Simulation summary

(101̄0)-oriented 180° domain wall in Al₀.₅₀₀Sc₀.₂₅₀Ga₀.₂₅₀N with the wurtzite structure, the zigzag inversion boundary IDB*, one random arrangement of 216 sites by r2SCAN+rVV10 → mean bond length of Al (inside a domain) 1.904 Å, mean bond length of Sc (inside a domain) 2.076 Å, mean bond length of Ga (inside a domain) 1.958 Å, mean bond length of Al (at the wall) 1.899 Å, mean bond length of Sc (at the wall) 2.079 Å, mean bond length of Ga (at the wall) 1.952 Å
(101̄0)-oriented 180° domain wall in Al₀.₅₀₀Sc₀.₅₀₀N with the wurtzite structure, the zigzag inversion boundary IDB*, one random arrangement of 216 sites by r2SCAN+rVV10 → mean bond length of Al (inside a domain) 1.922 Å, mean bond length of Sc (inside a domain) 2.147 Å, mean bond length of Al (at the wall) 1.920 Å, mean bond length of Sc (at the wall) 2.142 Å
(112̄0)-oriented 180° domain wall in Al₀.₇₅₀Mg₀.₁₂₅Zr₀.₁₂₅N with the wurtzite structure, the armchair inversion boundary, one random arrangement of 240 sites by r2SCAN+rVV10 → mean bond length of Al (inside a domain) 1.906 Å, mean bond length of Mg (inside a domain) 2.053 Å, mean bond length of Zr (inside a domain) 2.056 Å, mean bond length of Al (at the wall) 1.902 Å, mean bond length of Mg (at the wall) 2.038 Å, mean bond length of Zr (at the wall) 2.055 Å
the 180° domain wall on (10-10) in wurtzite Al0.500Mg0.250Ti0.250N, the zigzag inversion boundary IDB*, one random arrangement of 216 sites by r2SCAN+rVV10 → mean bond length of Al (inside a domain) 1.903 Å, mean bond length of Mg (inside a domain) 2.061 Å, mean bond length of Ti (inside a domain) 1.931 Å, mean bond length of Al (at the wall) 1.900 Å, mean bond length of Mg (at the wall) 2.073 Å, mean bond length of Ti (at the wall) 1.938 Å
the 180° domain wall on (21-30) in wurtzite Al0.333Ga0.667N, an IDB* with a kink every 2½ cells, whose step moves those kinks, one random arrangement of 216 sites by r2SCAN+rVV10 → mean bond length of Al (inside a domain) 1.892 Å, mean bond length of Ga (inside a domain) 1.943 Å, mean bond length of Al (at the wall) 1.887 Å, mean bond length of Ga (at the wall) 1.936 Å
rutile-structured TiO₂ with 1 aluminum substituted for titanium and 1 interstitially incorporated hydrogen per 8 formula units, lowest arrangement found, (101) film clamped to the lattice of MoO2, space group P1 by r2SCAN+rVV10 (remark: not checked against measurements; for one orientation of the dopants) → mean bond length of Al 1.931 Å, shortest bond of Al 1.884 Å, effective coordination number of Al 5.8, largest displacement of Al from its ideal site 0.04 Å, mean bond length of Ti 1.942 Å, shortest bond of Ti 1.782 Å
(101̄0)-oriented 180° domain wall in Al₀.₅₇₄Zn₀.₂₁₃Hf₀.₂₁₃N with the wurtzite structure, the zigzag inversion boundary IDB*, one random arrangement of 216 sites by r2SCAN+rVV10 → mean bond length of Al (inside a domain) 1.906 Å, mean bond length of Zn (inside a domain) 2.050 Å, mean bond length of Hf (inside a domain) 2.050 Å, mean bond length of Al (at the wall) 1.904 Å, mean bond length of Zn (at the wall) 2.038 Å, mean bond length of Hf (at the wall) 2.053 Å
(101̄0)-oriented 180° domain wall in Al₀.₇₀₄Sc₀.₂₉₆N with the wurtzite structure, the zigzag inversion boundary IDB*, one random arrangement of 216 sites by r2SCAN+rVV10 → mean bond length of Al (inside a domain) 1.908 Å, mean bond length of Sc (inside a domain) 2.074 Å, mean bond length of Al (at the wall) 1.901 Å, mean bond length of Sc (at the wall) 2.098 Å
(112̄0)-oriented 180° domain wall in Al₀.₁₆₇Ga₀.₈₃₃N with the wurtzite structure, the armchair inversion boundary, one random arrangement of 240 sites by r2SCAN+rVV10 → mean bond length of Al (inside a domain) 1.893 Å, mean bond length of Ga (inside a domain) 1.943 Å, mean bond length of Al (at the wall) 1.886 Å, mean bond length of Ga (at the wall) 1.937 Å
(101̄0)-oriented 180° domain wall in Al₀.₆₆₇Lu₀.₃₃₃N with the wurtzite structure, the zigzag inversion boundary IDB*, one random arrangement of 216 sites by r2SCAN+rVV10 → mean bond length of Al (inside a domain) 1.922 Å, mean bond length of Lu (inside a domain) 2.181 Å, mean bond length of Al (at the wall) 1.916 Å, mean bond length of Lu (at the wall) 2.191 Å
(101̄0)-oriented 180° domain wall in Al₀.₉₁₇In₀.₀₈₃N with the wurtzite structure, the zigzag inversion boundary IDB*, one random arrangement of 216 sites by r2SCAN+rVV10 → mean bond length of Al (inside a domain) 1.896 Å, mean bond length of In (inside a domain) 2.106 Å, mean bond length of Al (at the wall) 1.890 Å, mean bond length of In (at the wall) 2.108 Å
rutile-phase TiO₂ containing 2 Al in place of Ti and 1 vacant O site per 8 formula units, lowest arrangement found, (001) film at 0% biaxial strain, space group Cm by r2SCAN+rVV10 (remark: not checked against measurements) → mean bond length of Al 1.873 Å, shortest bond of Al 1.781 Å, effective coordination number of Al 5.4, largest displacement of Al from its ideal site 0.29 Å, mean bond length of Ti 1.927 Å, shortest bond of Ti 1.750 Å
layered perovskite Sr₂TiO₄ (Ruddlesden-Popper) with 1 La in place of Sr and 1 Al in place of Ti for every 4 formula units, lowest arrangement found, stress-free, space group Pmm2 by r2SCAN+rVV10 (remark: not checked against measurements) → mean bond length of Al 1.921 Å, shortest bond of Al 1.904 Å, effective coordination number of Al 5.9, largest displacement of Al from its ideal site 0.03 Å, largest displacement of O from its ideal site 0.16 Å
(112̄0)-oriented 180° domain wall in Al₀.₉₅₈Sc₀.₀₄₂N with the wurtzite structure, the armchair inversion boundary, one random arrangement of 240 sites by r2SCAN+rVV10 → mean bond length of Al (inside a domain) 1.892 Å, mean bond length of Sc (inside a domain) 2.049 Å, mean bond length of Al (at the wall) 1.885 Å, mean bond length of Sc (at the wall) 2.046 Å
(101̄0)-oriented 180° domain wall in AlN with the wurtzite structure, the zigzag inversion boundary IDB*, at -4% biaxial strain across the polar axis by r2SCAN+rVV10 → mean bond length of Al (inside a domain) 1.851 Å, mean bond length of Al (at the wall) 1.840 Å, mean bond length of Al (at the moving wall's transition state) 1.832 Å
the 180° domain wall on (10-10) in wurtzite Al0.500Mg0.250Hf0.250N, the zigzag inversion boundary IDB*, one random arrangement of 216 sites by r2SCAN+rVV10 → mean bond length of Al (inside a domain) 1.917 Å, mean bond length of Mg (inside a domain) 2.083 Å, mean bond length of Hf (inside a domain) 2.062 Å, mean bond length of Al (at the wall) 1.916 Å, mean bond length of Mg (at the wall) 2.089 Å, mean bond length of Hf (at the wall) 2.081 Å